Computed values

With GGA-PBEsol, we obtain for N incorporated on the O sublattice (N(O)) (next to 1 Ge and 2 Si) in GeSiO4 in Cmmm, orthorhombic (biaxial ε_∥ = +2% on (001) ≡ {001}_tet, 12.5% N) (remark: doubtful) a calculated widest gap near the Fermi level of 1.190 eV.
Calculations on the AuCuSn2(10-10) surface in P-3m1, trigonal (3.7 Å thick) with GGA-PBE (remark: doubtful: it includes the strain energy of another functional's geometry) yield a surface energy of 0.57 J/m2.
Calculations on the Na2Au3(100) surface in Immm, orthorhombic (7.1 Å thick) with GGA-PBE yield a surface energy of 0.60 J/m2.
Calculations on a neutral Te antisite on the Th site (Te(Th)) in ThSbTe in P4/nmm, tetragonal (24 atoms per supercell) with GGA-PBEsol yield a density of states within about 0.4 eV of the Fermi level of 0.456 states/eV per atom.
With PW91, we obtain for the (111) surface of fluorite-type CoSi2 in Fm-3m (15.3 Å film) (remark: doubtful: it includes the strain energy of another functional's geometry) a surface energy of 1.43 J/m2.
Calculations on a substitutional Bi atom (Bi(Te)) in Te-I (1 out of 27) with GGA-PBEsol (remark: doubtful: the k-mesh, or the interpolation on it, may be too coarse) yield a lattice constant a of 4.404 Å, a lattice constant c of 5.828 Å, a mean distance from the doped site to its 2 nearest neighbours of 2.981 Å and a change in volume per atom of -0.255 %.
With r²SCAN, we obtain for Cs2Au2I5Cl in I4mm, tetragonal (remark: doubtful: it includes the strain energy of another functional's geometry) an energy of mixing from CsAuCl3 and CsAuI3 in the I4/mmm structure of 2.839 meV/atom.
Calculations on the Hg4ZnTe5(11-20) surface in R3m, rhombohedral (9.1 Å thick) with GGA-PBEsol yield an ionization energy of 4.97 eV.
With GGA-PBEsol, we obtain for a slab model of the (010) surface of NiCu2 (around 7 angstroms thick, outermost copper swapped out for silver) a largest spin moment on one atom of 0.000 μB.
Calculations on a neutral Sn-on-Si antisite (site 3 of 3) in SnSiC2 in P3m1 (36-atom cell, from the pure elements) with BLYP (remark: doubtful: it includes the strain energy of another functional's geometry) yield a defect formation energy of 2.11 eV.
Calculations on SnSi7 in Cmm2, orthorhombic with revPBE yield a calculated gap between filled and empty levels of 0.197 eV.
Calculations on YInAsBr3 in Pmmm, orthorhombic with GGA-PBEsol yield a density of 4.758 g/cm³, a mean distance to the nearest neighbour of 2.761 Å, a mean distance from Y to its 6 nearest neighbours of 2.829 Å and a mean distance from In to its 6 nearest neighbours of 2.829 Å.